DFT results

AuAlO2 (R-3m), (01-12) surface
functional: r2SCAN meta-GGA
ionisation energy: 4.72 eV

La₁₄Ti₁₂O₄₅(0001) (P312, trigonal)
functional: r2SCAN meta-GGA
ionisation energy: 5.37 eV

LiSr₄B₃P₆(100) (Im3̄m, cubic)
functional: r2SCAN meta-GGA
ionisation energy: 3.33 eV

Cs₄HgCdSn₂(010) (C2/m, monoclinic)
functional: r2SCAN+rVV10
ionisation energy: 1.66 eV